Task: estimate the r2SCAN shifted to the HSE06 gap result for the barium americium tantalum oxide Ba2AmTaO6 (space group C2/m).
Answer: static refractive index n(0) 2.02, high-frequency dielectric constant 4.08, refractive index at a wavelength of 589 nm 2.07, birefringence in the long-wavelength limit 0.048, Δn at 589 nm 0.067 and Abbe value 20

Task: estimate the r2SCAN+U+rVV10 shifted to the HSE06 gap result for the chromium vanadium iodide CrVI4 (space group P-1).
Answer: static refractive index n(0) 2.15, high-frequency dielectric constant 4.63, refractive index at a wavelength of 589 nm 2.28, birefringence in the long-wavelength limit 0.131, Δn at 589 nm 0.192 and direct absorption edge (α = 1 μm⁻¹) 2.24 eV

Task: estimate the r2SCAN+rVV10 shifted to the HSE06 gap result for C15H10F2O (space group P-1).
Answer: static refractive index n(0) 1.88, high-frequency dielectric constant 3.52, refractive index at a wavelength of 589 nm 1.99, birefringence in the long-wavelength limit 0.657, Δn at 589 nm 0.846 and Abbe value 8.4

Q: What does r2SCAN+U shifted to the HSE06 gap give for MnTiTeO6 (space group P-31c)?
A: The static refractive index n(0) is 2.08, the high-frequency dielectric constant is 4.33, the refractive index at a wavelength of 589 nm is 2.15, the birefringence in the long-wavelength limit is 0.148, the Δn at 589 nm is 0.166 and the Abbe value is 19.

Task: estimate the r2SCAN+rVV10 shifted to the HSE06 gap result for the strontium neptunium sulfide Sr2NpS4 (space group Pbam).
Answer: static refractive index n(0) 2.23, high-frequency dielectric constant 4.95, refractive index at a wavelength of 589 nm 2.34, birefringence in the long-wavelength limit 0.087, Δn at 589 nm 0.128 and direct absorption edge (α = 1 μm⁻¹) 2.65 eV

Task: estimate the r2SCAN shifted to the HSE06 gap result for the thallium chromium rhodium oxide TlCr2RhO8 (space group P-3m1).
Answer: static refractive index n(0) 2.43, high-frequency dielectric constant 5.89, refractive index at a wavelength of 589 nm 2.74, birefringence in the long-wavelength limit 0.203, Δn at 589 nm 0.437 and direct absorption edge (α = 1 μm⁻¹) 2.63 eV

Q: What does r2SCAN+rVV10 shifted to the HSE06 gap give for the barium indium selenide BaIn2Se4 (space group Cccm)?
A: The static refractive index n(0) is 2.43, the high-frequency dielectric constant is 5.90, the refractive index at a wavelength of 589 nm is 2.61, the birefringence in the long-wavelength limit is 0.183, the Δn at 589 nm is 0.221 and the Abbe value is 9.5.

Task: estimate the r2SCAN+rVV10 shifted to the HSE06 gap result for the thallium gallium iodide TlGa3I4 (space group Cmmm).
Answer: static refractive index n(0) 2.72, high-frequency dielectric constant 7.42, refractive index at a wavelength of 589 nm 3.14, birefringence in the long-wavelength limit 0.008, Δn at 589 nm 0.011 and direct absorption edge (α = 1 μm⁻¹) 2.12 eV

Task: estimate the r2SCAN+U shifted to the HSE06 gap result for the magnesium vanadium oxide Mg2V3O8 (space group C2/m).
Answer: static refractive index n(0) 2.18, high-frequency dielectric constant 4.77, refractive index at a wavelength of 589 nm 2.30, birefringence in the long-wavelength limit 0.353, Δn at 589 nm 0.446 and direct absorption edge (α = 1 μm⁻¹) 2.67 eV

Task: estimate the r2SCAN shifted to the HSE06 gap + spin-orbit coupling result for Hf2Pt2GaBi (space group I-42d).
Answer: static refractive index n(0) 4.09, high-frequency dielectric constant 16.8, refractive index at a wavelength of 589 nm 5.23, birefringence in the long-wavelength limit 0.004, Δn at 589 nm 0.093 and direct absorption edge (α = 1 μm⁻¹) 1.35 eV

Task: estimate the r2SCAN+U shifted to the HSE06 gap result for CaLaFeSbO6 (space group P1).
Answer: static refractive index n(0) 2.02, high-frequency dielectric constant 4.09, refractive index at a wavelength of 589 nm 2.07, birefringence in the long-wavelength limit 0.018, Δn at 589 nm 0.018 and direct absorption edge (α = 1 μm⁻¹) 3.59 eV

Task: estimate the r2SCAN+U shifted to the HSE06 gap result for LiNi2TeO6 (space group R3).
Answer: static refractive index n(0) 2.21, high-frequency dielectric constant 4.88, refractive index at a wavelength of 589 nm 2.44, birefringence in the long-wavelength limit 0.375, Δn at 589 nm 0.616 and direct absorption edge (α = 1 μm⁻¹) 2.40 eV